Simulation summary

compound, symmetry, case, functional, remark, result
Fe3Li3Se4, #8, -, DFT (PBEsol), -, DOS near E_F (about ±0.2 eV) 0.839 states/eV per atom; spin polarization near E_F -15.97 %; largest local spin magnetic moment μ_spin 2.680 μB
ScV2N2Br, #187, -, WC, -, DOS near E_F (about ±0.2 eV) 0.691 states/eV per atom
ScFe2BiO6, #146, -, DFT (PBEsol), -, DOS near E_F (about ±0.2 eV) 0.508 states/eV per atom; spin polarization near E_F -99.71 %; largest local spin magnetic moment μ_spin 3.561 μB
L12 Fe3Ni, Pm-3m, "+1% uniaxial strain along [001], other dimensions held", WC, -, DOS near E_F (about ±0.2 eV) 1.416 states/eV per atom; avg. Fermi velocity v_F 2.577 10⁵ m/s; spin polarization near E_F 18.62 %; largest local spin magnetic moment μ_spin 1.823 μB
PdNi3Ge4, Pm, -1.6% uniaxial strain along [100], DFT (PBE), -, DOS near E_F (about ±0.2 eV) 0.332 states/eV per atom; energy difference ΔE with respect to the unstrained lattice 1.730 meV atom⁻¹; stress along the uniaxial loading direction (positive for tension) -2.250 GPa
ZrW3Si4, #25, -, DFT (PBEsol), -, DOS near E_F (about ±0.2 eV) 0.430 states/eV per atom
PbGeMo2Te6, #146, +3% biaxial strain in the (0001) plane, DFT-LDA, -, DOS near E_F (about ±0.2 eV) 0.588 states/eV per atom; spin polarization near E_F 32.21 %; largest local spin magnetic moment μ_spin 1.635 μB
SnSi4C3Ge2, R3m, -, r²SCAN+rVV10, -, DOS near E_F (about ±0.2 eV) 0.146 states/eV per atom
TaNbCN, #156, -2.4% uniaxial strain along [0001], DFT (PBEsol), -, DOS near E_F (about ±0.2 eV) 0.484 states/eV per atom; avg. Fermi velocity v_F 3.927 10⁵ m/s; energy difference ΔE with respect to the unstrained lattice 16.21 meV atom⁻¹; stress along the uniaxial loading direction (positive for tension) -19.99 GPa
Ba2FeSnO6, #123, -2.25% uniaxial strain along [001], DFT (PBE), doubtful, DOS near E_F (about ±0.2 eV) 0.091 states/eV per atom; spin polarization near E_F 14.80 %
Au3Cu3Sn2, #38, +1.5% uniaxial strain along [100], DFT (PBEsol), -, DOS near E_F (about ±0.2 eV) 0.271 states/eV per atom; stress along the uniaxial loading direction (positive for tension) 0.784 GPa
CdSnSSe, Amm2, at 6 GPa, r2SCAN meta-GGA, -, DOS near E_F (about ±0.2 eV) 0.184 states/eV per atom; avg. Fermi velocity v_F 4.921 10⁵ m/s
Re2S3Se, #156, -, DFT-LDA, -, DOS near E_F (about ±0.2 eV) 0.823 states/eV per atom; largest local spin magnetic moment μ_spin 0.000 μB
W2Ta, #69, -, DFT-LDA, -, DOS near E_F (about ±0.2 eV) 0.442 states/eV per atom; avg. Fermi velocity v_F 7.991 10⁵ m/s
Sr2ScMnO5F, Pmmm, on the lattice of Sr2GaMnO5F, DFT (PBEsol), doubtful, DOS near E_F (about ±0.2 eV) 0.090 states/eV per atom; spin polarization near E_F 97.23 %
Ti3GeS4O, #187, -, DFT (PBEsol), -, DOS near E_F (about ±0.2 eV) 0.691 states/eV per atom
AuAgO, F-43m, -, DFT-LDA, -, DOS near E_F (about ±0.2 eV) 1.043 states/eV per atom; avg. Fermi velocity v_F 1.413 10⁵ m/s
WPCl, #187, on the lattice of WPBr, optB88-vdW, -, DOS near E_F (about ±0.2 eV) 0.894 states/eV per atom
NiAl, #198, -, r2SCAN meta-GGA, -, DOS near E_F (about ±0.2 eV) 0.273 states/eV per atom
Hf3IrSi4, #6, -, DFT (PBE), -, DOS near E_F (about ±0.2 eV) 0.378 states/eV per atom
Ta2GeSi3, #38, -, LDA (VWN), -, DOS near E_F (about ±0.2 eV) 0.281 states/eV per atom
CoNi3Al4, #229, +1% biaxial strain in the (001) plane, AM05, -, DOS near E_F (about ±0.2 eV) 0.600 states/eV per atom; spin polarization near E_F -15.44 %; largest local spin magnetic moment μ_spin 0.430 μB
SrCuTiO4, #107, -, rSCAN, doubtful, DOS near E_F (about ±0.2 eV) 0.089 states/eV per atom
rhombohedral Sb, #166, -2% biaxial strain in the (10-10) plane, vdW-DF-C09, doubtful, DOS near E_F (about ±0.2 eV) 0.083 states/eV per atom